## 6H-carborundum (P6₃mc, hexagonal), Be_Si (site 3 of 3), 1 of 24 replaced
DFT-LDA results
remark: doubtful: it includes the strain energy of another functional's geometry
substitution energy: 3.76 eV